[transition-state theory on HSE06-D3(BJ)//r2SCAN+rVV10] amorphous SiO2 surface bearing 4.1 OH groups per nm², tricarbonyl(cycloheptatriene)molybdenum adsorbed on a full inhibitor layer of butylphosphonic acid (bound by BuPO3H2 + OH* → PC4H10O3* + H2O; 3.4 per nm²), less one molecule per cell,, 1.45 nm² supercell (remark: not checked against measurements; one patch of a glass that a learned potential made; the slab has a lower form; with estimated vibrations): molecular desorption activation energy from the local Arrhenius slope at 250 °C = 0.60 eV, log10 of the molecular desorption rate constant in s⁻¹ at 150 °C = 10.8, log10 of the molecular desorption rate constant in s⁻¹ at 250 °C = 12.1, log10 of the molecular desorption rate constant in s⁻¹ at 350 °C = 13.1